Calculated properties

formula & space group & system & functional & electronic density of states near the Fermi level (within about 0.2 eV) [states/eV per atom] \\
\hline
Ta8Pt & I4/mmm & (100) surface plane, 4.8 Å film & PBEsol & 1.079 \\